Calculated properties

| Formula | Space group | Theory | Result |
|---|---|---|---|
| Fr3PoF8 | I-42m | DFT-r2SCAN | site moments (Po) 0.13 μB |
| B3BiS6 | P1, No. 1 | r²SCAN shifted to the HSE06 gap+SOC | refractive index at 589 nm (at 15° from b) 3.18; refractive index at 589 nm (at 30° from c) 3.52; refractive index at 589 nm (at 34° from a) 3.77 |